Computed values

Crystal & Case & Method & Remark & Result \\
\hline
free pair of neutral germanium and thallium atoms & lowest electronic state found, relative to the separate atoms & scalar-relativistic Hartree-Fock & not checked against measurements & potential energy of interaction with the atoms 0.8 Å apart 567.2 eV; potential energy of interaction with the atoms 0.9 Å apart 352.7 eV; potential energy of interaction with the atoms 1 Å apart 221.4 eV \\
vapor-phase HCHO addition to WO$_{2}$Cl$_{2}$ producing W(HCOO)(OH)Cl$_{2}$ & - & transition-state theory with Eckart tunneling on CCSD(T)//ωB97X-D3(BJ) & not checked against measurements; needs a change of spin, so may be far slower; may be far slower at low pressure; a path in another spin may be far faster; strong spin-orbit coupling is left out; its basis overbinds saddles with such heavy atoms, so the barrier is probably too low & log10 of the high-pressure rate constant k$_{∞}$ (cm³ molecule⁻¹ s⁻¹) on the singlet potential energy surface at T = 100 °C -43.8; log10 of the high-pressure rate constant k$_{∞}$ (cm³ molecule⁻¹ s⁻¹) on the singlet potential energy surface at T = 200 °C -38.2; log10 of the high-pressure rate constant k$_{∞}$ (cm³ molecule⁻¹ s⁻¹) on the singlet potential energy surface at T = 300 °C -34.3; log10 of the high-pressure rate constant k$_{∞}$ (cm³ molecule⁻¹ s⁻¹) on the singlet potential energy surface at T = 400 °C -31.5 \\
diamond cubic silicon & Pt$_{Si}$-B$_{Si}$ pair, charge +1, C3v symmetry, local vibrational mode: the only one, 2-fold degenerate & r²SCAN & - & harmonic vibrational frequency 599 cm-1; harmonic mode frequency ω (64-site supercell, Brillouin zone sampled at one point) 600 cm-1; mode wavenumber in the harmonic approximation (defect B as B-10 rather than B-11) 622 cm-1 \\
the gas-phase dissociative electron attachment e⁻ + As(SH)3 → As(SH)2⁻ + SH & - & PBE0-D3(BJ)//ωB97X-D3(BJ) & not checked against measurements & thermochemical onset at 0 K 0.77 eV \\
gas-phase dissociative ionization e⁻ + GeF4(NMe3) → GeF4 + NMe3⁺ + 2 e⁻ & - & B2GP-PLYP-D3(BJ)//ωB97X-D3(BJ) & not checked against measurements & thermochemical onset at 0 K 8.71 eV \\
α-cristobalite SiO2(101) with 4.9 single silanols per nm² & band of the Hf-O stretch of OH bonded to Hf (one mode per cell) at the reacting site after the step Hf-O-H* + SiH3(NiPr2) → Hf-O-SiH3* + HNiPr2 (earlier: HfCl4 binds at O-H and loses Cl as HCl, then H2O replaces the grafted group's Cl with OH, releasing HCl (three times)), 1.6 nm² cell & rev-vdW-DF2 & not checked against measurements; the product may have lower forms; less sure, as it couples to atoms that were held & infrared intensity I$_{⊥}$ (per cell, field perpendicular to the surface plane) 1.5 km/mol \\
free pair of neutral cobalt and thallium atoms & lowest electronic state found, the interaction energy over the bare nuclei's repulsion & scalar-relativistic r2SCAN & not checked against measurements; r2SCAN's free Co atom has a configuration that isn't the lowest in CCSD(T); lacks spin-orbit coupling, which matters here & screening function at r = 1 Å 0.00580; screening function at r = 1.1 Å 0.00413; screening function at r = 1.2 Å 0.00293; screening function at r = 1.3 Å 0.00204; screening function at r = 1.4 Å 0.00141; screening function at r = 1.5 Å 0.000968 \\
adsorbed SiF$_{2}$ on Si-terminated Mo$_{3}$Si(110) & - & r2SCAN+rVV10//rev-vdW-DF2 & the same calculation in rev-vdW-DF2 missed its lab check & adsorbate binding energy (negative = attractive) -2.31 eV; E$_{f}$ [HF(g)/SiH$_{4}$(g)/H$_{2}$(g) reference] -3.16 eV \\
Ti in place of one Si atom 2.1 Å below the Ru/Si-terminated CsCl-type RuSi(110) surface & - & rev-vdW-DF2 & - & Ti height above the topmost atoms of the clean surface -2.07 angstrom; Ti off-centering distance 0.03 angstrom; r(Ti–nearest Ru) 2.49 angstrom; r(Ti–nearest Si) 2.88 angstrom; Ti Bader charge 1.33 e; maximum host-atom displacement 0.09 angstrom \\
transformation of surface-bound Mo(NH$_{3}$)F$_{4}$ into surface-bound Mo(NH$_{2}$)(HF)F$_{3}$ on the Mo/N-terminated (001) facet of β-phase Mo$_{2}$N & - & optB88-vdW//rev-vdW-DF2 & the same calculation in rev-vdW-DF2 missed its lab check & barrier height from the adsorbed reactant to the transition state 1.15 eV \\
H interstitial near the interfaces of a HfO$_{2}$/SiO$_{2}$/Si(110) gate stack & 1.7 Å into the amorphous HfO2 from interface 3, the second interface of SiO2 with HfO2, bonded to 1 O at charge +1, bonded to 2 Hf at charge -1 & HSE06 & one site in one model; one charge is only metastable; this method missed its lab check; includes rebonding & configuration-coordinate difference ΔQ between the 0 and -1 charge states 7.6 amu^½ Å \\
bare (0001) surface of α-Al$_{2}$O$_{3}$ & reaction Al* + 3 Hdmae(g) → Al vacancy holding 3 H + Al(dmae)3(g) (dmae = 2-dimethylaminoethoxide) at a top Al atom (originally bonded to 3 O), 1.37 nm² cell & rev-vdW-DF2//r2SCAN+rVV10 & r2SCAN+rVV10 missed its lab check on which materials etch & total reaction energy per atom removed -1.99 eV \\
gas-phase reaction ReCp(CO)2(thf) → ReCp(CO)(thf) + CO & thf: tetrahydrofuran & a collision-limit estimate on CCSD(T)//PBE0-D3(BJ) & not checked against measurements & maximum possible log10 k∞ at 200 °C, k∞ in s⁻¹ -7.9; maximum possible log10 k∞ at 300 °C, k∞ in s⁻¹ -3.4; maximum possible log10 k∞ at 400 °C, k∞ in s⁻¹ -0.2 \\
TiO$_{2}$:Te (rutile, 1 Te_Ti in 16 f.u.) & stress-free, space group Cm, the ideal rutile cell's axes a ≤ b & PBEsol & the same calculation in PBEsol on the r2SCAN+rVV10 structure missed its lab check & optical dielectric constant ε$_{opt}$ (E ∥ a) 7.73; b-axis optical permittivity 7.73; c-axis electronic dielectric constant 9.37 \\
bare cubic TaN(100), distorted & surface Ta atom (bonded to 5 N, and to 2 C of the adsorbate; 0.6 Å below the adsorbate-free surface's top heavy atom; one of 2 alike) beside intact adsorbed pyridine, coverage 0.65 per nm² & r2SCAN ΔSCF on r2SCAN+rVV10 geometries & its lab check passed, but had no case like this; the thin slab distorts; the surface is metastable, as it has a lower form; the slab is probably too thin, so it may be 0.4 eV off; its calibration, in a metal, may not carry over & Ta 4f7/2 core-electron binding energy (CEBE) from E$_{F}$ on a scale anchored to one measured line 23.91 eV \\
organosilicate glass (SiCOH) with CH3/Si = 1/3 (Si$_{30}$C$_{10}$O$_{55}$H$_{30}$ model) & one Ne atom, at one cell's bottleneck, in a ring of 13 Si and 13 O atoms, centred 1.55 Å from the nearest atom of the undisturbed glass, closest contact Ne to H 2.25 Å & PBE0-D3(BJ) on r2SCAN+rVV10 geometries & not checked against measurements; the glass is a bond-switching model & activation energy for permeation, from the gas phase to the top of the easiest path through the glass 0.24 eV; energy barrier for diffusion along the easiest path through the glass (highest point minus lowest-energy site) 0.30 eV \\
MgO/BeO superlattice (rock salt, (110) orientation) & 2 and 2 cation planes in turn, stress-free, space group P1 & PBEsol & not checked against measurements; the rock-salt cell is probably only metastable & lowest optical phonon frequency ω(Γ) for the 16-atom cell with no LO-TO correction 200 cm-1; highest zone-centre optical phonon frequency in the 16-atom cell without LO-TO splitting 1006 cm-1 \\
a-InGaZnO$_{4}$ (low density, 5.53 g/cc) & O atom (bonded to 1 Ga and 2 Zn; 3.72 Å from the defect) at an O vacancy holding one H (charge -1; as H on metal; the missing O was bonded to 3 In and 1 Ga; nearest metals Zn at 1.4 Å, In at 1.8 Å, In at 2.3 Å, Ga at 3.0 Å and Ga at 3.5 Å) & r²SCAN & such values missed their lab check; a learned potential made the glass; metals trap two of the electrons, and in HSE06 such forms are almost never as stable as charge +1; includes a lasting rearrangement of the glass & oxygen-17 quadrupolar coupling C_Q 5.34 MHz; quadrupolar asymmetry parameter η$_{Q}$ 0.31 \\
equilibrium in water between reactants [WO$_{2}$F$_{2}$(OH)(H$_{2}$O)]⁻ + HF and products [WO$_{2}$F$_{3}$(H$_{2}$O)]⁻ + H$_{2}$O & - & r2SCAN-D4/SMD//B3LYP-D4 with 12 explicit outer waters & not checked against measurements, and ωB97M-V/SMD's mean absolute error on binding constants is 1.8 log units & base-10 logarithm of the equilibrium constant at 25 °C 1.0 \\
the aqueous conversion of [Ta(NO3)(OH)4(H2O)] (distorted octahedral, singlet, ligand bound by 1 O) to [Ta(NO3)(OH)4(H2O)] (pentagonal bipyramidal, singlet, ligand bound by 2 O) & ligand, in any protonation state: nitrate & LC-ωPBE-D3(BJ)/SMD//B3LYP-D4 with no outer waters & not checked against measurements & standard Gibbs energy difference (products − reactants) at 25 °C 0.6 kJ mol⁻¹ \\
a free-standing (011) film of 8 cation layers cut from polar orthorhombic (Pca21) Hf0.5Zr0.5O2 & polar axis c, Hf and Zr in alternate planes, at +3% biaxial strain, with 1 × (OH⁻ added on the positive face and H⁺ added on the negative face) per 40 Å² cell & r2SCAN+rVV10 & not checked against measurements & average bond length d$_{avg}$ of O coordinated to 2 metal atoms at the surface with negative polarization charge 2.08 angstrom; mean atoms-in-molecules (AIM) charge per O atom bonded to 2 cations at the negative (P−) polar face -1.32 e; average bond length d$_{avg}$ of O coordinated to 3 metal atoms at the surface with negative polarization charge 2.14 angstrom; mean atoms-in-molecules (AIM) charge per O atom bonded to 3 cations at the negative (P−) polar face -1.32 e; average cation–OH bond length for 2-fold coordinated OH on the negative polar surface 2.23 angstrom; mean net charge from Bader analysis of OH with 2 cation neighbours on the polarisation's negative face -0.72 e \\
gaseous Ga(NEt2)2 & name: bis(diethylamido)gallium & binary-encounter-Bethe (BEB) theory on Hartree-Fock orbitals with an ωB97M-V threshold & not checked against measurements & total electron ionization cross section at 8 eV 0.186 Å²; total electron ionization cross section at 10 eV 0.712 Å²; total electron ionization cross section at 12 eV 1.56 Å²; total electron ionization cross section at 15 eV 3.81 Å²; total electron ionization cross section at 20 eV 9.85 Å²; total electron ionization cross section at 30 eV 19.0 Å² \\
amorphous In-Ga-Zn oxide (In:Ga:Zn = 5:1:3) & O atom (neighbours Zn at 1.88 Å (which has 4 O), Ga at 1.90 Å (4 O), Zn at 1.96 Å (4 O), Zn at 2.04 Å (4 O)), defect-free, quenched sample 2 & r2SCAN ΔSCF & not checked against measurements; a learned potential made the glass & oxygen 1s core-level binding energy minus its mean value in the film without defects 0.82 eV \\
amorphous indium gallium zinc oxide with an atomic ratio of In:Ga:Zn = 1:3:2 & O atom (bonded to 1 In, 1 Ga and 1 Zn at 1.91 to 2.02 Å), defect-free, quenched sample 1 & r²SCAN & such values missed their lab check; a learned potential made the glass & oxygen-17 quadrupolar coupling C_Q 5.13 MHz; quadrupolar asymmetry parameter η$_{Q}$ 0.36 \\